Computed values

compound  case  method  remark  binding energy E$_b$ of the nitrogen 1s level with respect to the vacuum level of the surface without adsorbates (calibrated to one measured line) [eV]  N 1s relative binding energy (substrate line set to zero) [eV]
β-Si$_3$N$_4$ (0001) facet functionalized with NH$_2$ at 6.0/nm² and NH at 6.0/nm²  surface N atom (bonded to H and Si, and to Si of the adsorbate; donating an H bond to N; 0.1 Å above the adsorbate-free surface's top heavy atom) beside the adsorbed product of the step N-SiH(NMe2)2* + H → N-Si(NMe2)2* + H2 (earlier: SiH(NMe2)3 binds at N-H and loses NMe2 as HNMe2), coverage = 0.67/nm2  HSE06 ΔSCF on r²SCAN+rVV10 geometries  its lab check passed, but had no case like this; the product may have lower forms  401.35  0.91